DFT results

surface obtained by adding 18.9 Cl atoms per nm² to bare Al(100), recoil ejection of AlCl2 from the surface, kick along the outward normal to the group AlCl2 as a whole, which has 2 Al-Cl bonds to the surface and whose Al lies 1.30 Å below the highest atom, 1.27 nm² cell at 0 K | RPBE on r2SCAN geometries (remark: the same calculation in r2SCAN missed its lab check on differences between elements' cohesive energies) | energy to remove a neutral AlCl2 fragment to infinity without any relaxation: 1.44 eV
Ir(111), with a quarter layer of O in fcc hollows (2×2), recoil ejection of O from the surface, kick along the outward normal to the O atom, which has 3 O-Ir bonds to the surface and is outermost, 1.02 nm² cell at 0 K | PBEsol on r2SCAN geometries (remark: the same calculation in r2SCAN missed its lab check on differences between elements' cohesive energies) | energy to remove a neutral O atom to infinity without relaxation: 5.52 eV
a-Si2N2O (NH2: 1.7 nm⁻², OH: 3.4 nm⁻², NH: 3.4 nm⁻²), recoil ejection of NH from the surface, kick along the outward normal to the group NH as a whole, which has 2 N-Si bonds to the surface and whose N lies 1.94 Å below the highest atom, 1.18 nm² cell at 0 K | HSE06 on r2SCAN geometries (remark: not checked against measurements; a learned potential made the glass) | energy to remove a neutral NH fragment to infinity without any relaxation: 7.37 eV
initially bare Cu(111), then modified (added F: 6.1 per nm²), recoil ejection of CuF from the surface, kick along the outward normal to the group CuF as a whole with ligands that it shared with its neighbours, which has 9 Cu-Cu and 2 F-Cu bonds to the surface and whose Cu lies 1.44 Å below the highest atom, 0.66 nm² cell at 0 K | PBEsol on r2SCAN geometries (remark: the same calculation in r2SCAN missed its lab check on differences between elements' cohesive energies) | energy to remove a neutral CuF fragment to infinity without any relaxation: 5.06 eV
initially bare amorphous HfO2, then modified (added HF: 15.1 per nm²), recoil ejection of HfF3 from the surface, kick along the outward normal to the group HfF3 as a whole, which has 3 Hf-F bonds to the surface and whose Hf lies 1.54 Å below the highest atom, 1.19 nm² cell at 0 K | r2SCAN+rVV10 on r2SCAN geometries (remark: not checked against measurements; a learned potential made the glass) | energy to remove a neutral HfF3 fragment to infinity without any relaxation: 11.33 eV
amorphous SiO2 with 2.1 OSiMe3 and 2.1 OH groups per nm², recoil ejection of OH from the surface, kick along the outward normal to the group OH as a whole, which has 1 O-Si bond to the surface and whose O lies 4.09 Å below the highest atom, 1.45 nm² cell at 0 K | RPBE on r2SCAN geometries (remark: not checked against measurements; a learned potential made the glass) | energy to remove a neutral OH fragment to infinity without any relaxation: 5.63 eV
bare bixbyite In2O3(111), recoil ejection of O from the surface, kick along the outward normal to the O atom, which has 3 O-In bonds to the surface and is outermost, 1.78 nm² cell at 0 K | RPBE on r2SCAN geometries (remark: not checked against measurements; not converged with the k-mesh) | energy to remove a neutral O atom to infinity without relaxation: 5.28 eV
rearranged amorphous Al2O3 with OH, then modified by adding 5.4 HCl per nm², recoil ejection of AlCl3 from the surface, kick along the outward normal to the group AlCl3 as a whole, which has 1 Al-O bond to the surface and whose Al lies 1.57 Å below the highest atom, 1.11 nm² cell at 0 K | r²SCAN (remark: not checked against measurements; a learned potential made the glass) | energy to remove a neutral AlCl3 fragment to infinity without any relaxation: 4.45 eV
chlorine-terminated silicon (111) surface with one Cl on each topmost atom, recoil ejection of Cl from the surface, kick 50° from the outward normal at a random open azimuth to the Cl atom, which has 1 Cl-Si bond to the surface and is outermost, 1.15 nm² cell at 0 K | r²SCAN (remark: this method missed its lab check on differences between elements' cohesive energies) | energy to remove a neutral Cl atom to infinity without relaxation: 4.02 eV
fluorinated (-111)-oriented surface of monoclinic-phase ZrO2 with fluorine at 18.0 atoms per square nanometre, recoil ejection of F from the surface, kick along the outward normal to the F atom, which has 1 F-Zr bond to the surface and is outermost, 1.33 nm² cell at 0 K | HSE06 on r2SCAN geometries (remark: not checked against measurements) | energy to remove a neutral F atom to infinity without relaxation: 6.37 eV
surface obtained by adding 3.6 F atoms per nm² to bare Mo(110), recoil ejection of F from the surface, kick along the outward normal to the F atom, which has 3 F-Mo bonds to the surface and is outermost, 0.84 nm² cell at 0 K | r2SCAN+rVV10 on r2SCAN geometries (remark: the same calculation in r2SCAN missed its lab check on differences between elements' cohesive energies) | energy to remove a neutral F atom to infinity without relaxation: 5.49 eV
β-Si3N4 (10-10), starting from the bare surface, with 3 O in place of 2 N at 0.8 per nm², recoil ejection of Si from the surface, kick along the outward normal to the Si atom, which has 3 Si-N and 1 Si-O bonds to the surface and lies 2.20 Å below the highest atom, 1.32 nm² cell at 0 K | PBEsol on r2SCAN geometries (remark: not checked against measurements) | energy to remove a neutral Si atom to infinity without relaxation: 17.04 eV
GaN(0001) at an F coverage of 3/4 relative to the outermost Ga atoms, recoil ejection of F from the surface, kick along the outward normal to the F atom, which has 2 F-Ga bonds to the surface and lies 0.50 Å below the highest atom, 1.05 nm² cell at 0 K | r2SCAN+rVV10 on r2SCAN geometries (remark: not checked against measurements) | energy to remove a neutral F atom to infinity without relaxation: 5.99 eV
bare Ag(100), recoil ejection of Ag from the surface, kick along the outward normal to the Ag atom, which has 8 Ag-Ag bonds to the surface and is outermost, 1.33 nm² cell at 0 K | r²SCAN (remark: this method missed its lab check on differences between elements' cohesive energies) | energy to remove a neutral Ag atom to infinity without relaxation: 3.38 eV
bare GaAs(110), recoil ejection of As from the surface, kick 50° from the outward normal at a random open azimuth to the As atom, which has 3 As-Ga bonds to the surface and is outermost, 1.35 nm² cell at 0 K | PBEsol on r2SCAN geometries (remark: not checked against measurements) | energy to remove a neutral As atom to infinity without relaxation: 5.91 eV
rearranged form of fluorinated β-Ga2O3(010), with terminal F and bridging F, recoil ejection of O from the surface, kick 25° from the outward normal at a random open azimuth to the O atom, which has 3 O-Ga bonds to the surface and lies 1.75 Å below the highest atom, 1.37 nm² cell at 0 K | r²SCAN (remark: not checked against measurements) | energy to remove a neutral O atom to infinity without relaxation: 7.98 eV